First-principles data

Compound, Symmetry, Case, Theory, Result
rhombohedral Rb2GeTe3O12, "R-3m, #166", ISPIN = 1, r2SCAN+U, formation enthalpy -1.53 eV/atom
orthorhombic Rh3KO6, "Cmcm, #63", -, r²SCAN, calculated density 4.88 g/cm3; energy relative to the most stable decomposition products 54 meV/atom; cohesive energy 4.51 eV/atom; density of states at the Fermi energy 0.72 per eV per atom
rhombohedral Zn2Ca6As2Se5, "R-3m, #166", -, r2SCAN+rVV10, calculated density 4.22 g/cm3; energy relative to the most stable decomposition products 1 meV/atom; cohesive energy 4.24 eV/atom
monoclinic LiGeSi2As3, "C2/m, #12", -, r2SCAN+rVV10, volume per atom 22.7 Å^3/atom
hexagonal Au4Ti4N3, "P-6m2, #187", -, r²SCAN, volume per atom 13.1 Å^3/atom
monoclinic Be5Ag8Li2Ge4SiS20, "C2, #5", -, HSE, net magnetic moment μ 0.00 μB/atom
cubic Ti6O7, "Fm-3m, #225", -, r²SCAN, bulk modulus 241 GPa
monoclinic TaHfSrKN4, "P2/m, #10", -, r²SCAN, net magnetic moment μ 0.00 μB/atom
In15GaN16, P3m1, -, r2SCAN+rVV10, calculated density 6.89 g/cm3; energy relative to the most stable decomposition products 12 meV/atom; cohesive energy 3.89 eV/atom
ZnGe2I6, Pm, Ga on Ge's site, "the study of a defect (r2SCAN+rVV10, against HSE06's band edges)", dopant formation energy at mid-gap 0.58 eV
monoclinic Ca4Sr4Ba4H5F19, "C2, #5", -, HSE, computed band-gap energy 5.96 eV
rhombohedral YTlO2, "R-3m, #166", -, r2SCAN+rVV10, G 44 GPa; E-modulus 114 GPa